Computed values

- ZrTiC2 (space group P4/mmm, No. 123): PET-OMAD-S (machine-learned potential) C44 115.5 GPa, polycrystalline Poisson's ratio ν (Hill average) 0.233, polycrystalline longitudinal sound velocity 8.379 km/s, shear sound speed (polycrystalline) 4.943 km/s, ΘD (elastic) 724.3 K
- SrCaSn2O6 (space group P4/mmm, No. 123): rigid-ion Morse (force field) C44 83.08 GPa, polycrystalline Poisson's ratio ν (Hill average) 0.254, polycrystalline longitudinal sound velocity 6.953 km/s, shear sound speed (polycrystalline) 3.994 km/s, ΘD (elastic) 558.9 K